Simulation summary

Crystal & System & Method & Remark & Longest Si–H bond in the adsorbed species [Å] & d_max(Si-Si) within the adsorbate [Å] \\
\hline
Si3H8 adsorbed on Si-terminated tetragonal MoSi2(112) precovered with 3.6 (Cp) per nm² & surface cell area 1.65 nm² & rev-vdW-DF2 & the search may have missed a lower arrangement of the layer & 1.50 & 2.35 \\